Computed values

cubic perovskite NaSbO₃ by DD-RSH-CAM with spin-orbit coupling => calculated bandgap difference (lowest direct − fundamental, DD-RSH-CAM) 1.26 eV
Hg2SiSF6 (Fd-3m) by r²SCAN => E_f -2.23 eV atom⁻¹
NiScSe (Immm) by r2SCAN+rVV10 => E_f -1.21 eV atom⁻¹
Ba₃Fe₄Zn₂As₄P₂ (I-4m2) by r²SCAN => E_f -0.71 eV atom⁻¹
Cr₂P (Pnma), (112) slab by GGA-PBEsol => E_vac − E_F 4.43 eV
ZrNb₃Mn₈ (Cm) by r²SCAN => magnetic moment 0.00 μB per atom
Y₂BiSe (P6₃/mmc), (10-11) slab by r²SCAN => surface energy σ 0.80 J/m^2
Ti5CO5 (C2/m) by r2SCAN+rVV10 => ρ 4.95 g/cm3, cohesive energy of the solid 6.94 eV atom⁻¹, D(E_F) 0.411 per eV per atom
Re₄Os₅B (P2/m) by r²SCAN => volume 13.5 A^3/atom
TiMo₂Si (P4₂/mmc), (100) slab by r²SCAN => surface energy σ 2.72 J/m^2
La₁₅Ge₉O (P6₃mc) by r²SCAN => G-modulus 28.8 GPa, Young's modulus (Y) 73 GPa
CoInTeO5 (P1) by r2SCAN+U+rVV10 => volume 12.3 A^3/atom
Sc₃Se₅ (C2/m) by r2SCAN+rVV10 => calculated band gap 0.81 eV
V6Si4O13F2 (P-1) by r2SCAN+rVV10 => bulk modulus B_0 59 GPa
Cu₃ScO₆ (C2/c) by r²SCAN => magnetic moment 0.00 μB per atom
CoFeSe₃ (Pca2₁) by r2SCAN+rVV10 => E_f -0.33 eV atom⁻¹
SrTe₂ (P4/mbm) by the learned potential PET-MAD, at its own relaxed structure and not DFT's => V_0 (MLIP-relaxed structure) 35.69 A^3/atom, formation energy from a machine learning potential at its own optimized geometries -1.327 eV atom⁻¹, energy relative to competing phases from a machine-learning potential at its own optimized geometries 58 meV atom⁻¹
LaBiZnO₄ (Pca2₁) by r2SCAN+rVV10 => ρ 7.52 g/cm3, decomposition energy ΔE_d (compound minus competing phases) 57 meV atom⁻¹, cohesive energy of the solid 5.10 eV atom⁻¹
AgAuO·H₂O (P1), spin polarization neglected by r2SCAN+rVV10 => ρ 8.78 g/cm3, cohesive energy of the solid 3.47 eV atom⁻¹, D(E_F) 0.065 per eV per atom
TaGa₂Ge₂ (C2) by r²SCAN => magnetic moment 0.00 μB per atom
YCuAlP (R3m) by r2SCAN+rVV10 => ρ 4.32 g/cm3, decomposition energy ΔE_d (compound minus competing phases) 412 meV atom⁻¹, cohesive energy of the solid 4.59 eV atom⁻¹, D(E_F) 0.56 per eV per atom
ThTcCo₃ (P-6m2), double counting: fixed, kelvin: 600 by PBEsol+DMFT at 600 K with a fixed double counting, paramagnetic => band gap of the paramagnetic state from DMFT 0.0 eV, DMFT mass renormalization 1.50, electronic specific heat coefficient γ per formula unit from dynamical mean-field theory 25.3 mJ/(mol K²), maximum single-axis long-lived local moment of the paramagnetic phase from DMFT 0.40 Bohr magnetons, largest DMFT instantaneous on-site magnetic moment (z component) 1.72 Bohr magnetons
Cu2BeO3 (P-4m2) by r2SCAN+U => volume 9.1 A^3/atom
ZnGaSnSb₃ (I-4) by r2SCAN+rVV10 => volume 30.2 A^3/atom
Cu₂SiO₄ (I-42m) by r2SCAN+U => volume 11.5 A^3/atom
LaGaAl (P3m1), (10-15) slab by r²SCAN => surface energy σ 1.01 J/m^2
Ti₂MnIr (P4/mmm) by r2SCAN+DMFT at 600 K with a fixed double counting => minimum of the magnetic-ion character at the VBM and at the CBM (DMFT, 0 if gapless or if the gap is set by a wide band) 0.00 %
WZn₃As₄ (P-1) by r2SCAN+rVV10 => ρ 7.74 g/cm3, decomposition energy ΔE_d (compound minus competing phases) 93 meV atom⁻¹, cohesive energy of the solid 3.29 eV atom⁻¹, D(E_F) 0.18 per eV per atom
anatase TiO₂ (I4₁/amd), spin polarization neglected by r2SCAN+U+rVV10 => ρ 3.88 g/cm3; vs observed: TiO2 (anatase, I41/amd): density = 3.84 g/cm³ (theoretical density)
Cr14Ni3Al4B14 (Cmmm) by r²SCAN => magnetic moment 0.00 μB per atom
KCuVF₇ (C2/c) by r2SCAN+U => E_f -2.72 eV atom⁻¹
ZrCoPd₂ (Pm) by r²SCAN => cohesive energy of the solid 5.21 eV atom⁻¹, D(E_F) 0.44 per eV per atom